Simulation summary

## Hf₂TaNb₂CN₄ in #8
PET-OMat-S (machine-learned potential) results
Debye characteristic temperature from elastic data: 477.5 K